DFT results

Sc3GeSe2 (Immm, orthorhombic) by DFT-HSE06 -> formation energy -1.58 eV per atom
SnWS4 (Cm) by SCAN+rVV10 -> volume 20.9 Å³ per atom